DFT results

(100)-oriented Cu3Ti-type Cu3Sn surface, film thickness 8.5 Å by r2SCAN+rVV10 => work function Φ 4.75 eV
(11-20)-oriented TiAl4 surface in R-3m, no. 166, film thickness 8.8 Å by r²SCAN => work function Φ 3.71 eV
(100)-oriented titanium monoselenide surface in Pnma, no. 62, film thickness 6.4 Å by GGA-PBEsol => work function Φ 4.73 eV
MoNi, (001) film, about 11 Å thick ({001} on the underlying tetragonal axes), with Nb for the outermost Mo by GGA-PBEsol => work function Φ 4.20 eV